Simulation summary

| formula | case | theory | remark | transition level above valence band (0/-1) [eV] | pressure coefficient of the transition level's height above the valence band (0/-1) [meV/GPa] | pressure coefficient of the transition level's depth below the conduction band (0/-1) [meV/GPa] |
|---|---|---|---|---|---|---|
| monoclinic HfO2 | complex formed by sulfur incorporated on the oxygen sublattice and tantalum incorporated on the hafnium sublattice, most stable configuration of each charge state | hybrid DFT (HSE06) | not checked against measurements | 4.89 | 13 | -12 |